{"formula": "ordered AlAs₀.₅Sb₀.₅", "sg": "Cm", "xc": "DFT-PBE", "energy per atom referenced to the Cm-ordered phase with 61% unlike pairs [meV per atom]": 12.73}
{"formula": "SnSiGe2", "sg": "Cm", "case": "Cm order with 44% unlike pairs", "xc": "GFN1-xTB (tight binding)", "energy per atom referenced to the Cm-ordered phase with 61% unlike pairs [meV per atom]": 22.71}
{"formula": "ordered In₀.₅Ga₀.₅As", "sg": "Cm", "xc": "DFT-r2SCAN", "energy per atom referenced to the Cm-ordered phase with 61% unlike pairs [meV per atom]": 14.38}